[r²SCAN] Ti8Nb [I4/mmm]: calculated energy gap = 0.00 eV